DFT results

| Crystal | System | Theory | Remark | Oxygen-17 quadrupolar coupling C_Q [MHz] |
|---|---|---|---|---|
| low-density amorphous InGaZnO4 (5.53 g/cm³) | O atom (bonded to 1 In, 1 Ga and 1 Zn at 1.84 to 2.07 Å), defect-free, quenched sample 2 | HSE06 on r2SCAN geometries | such values missed their lab check; a learned potential made the glass | 4.47 |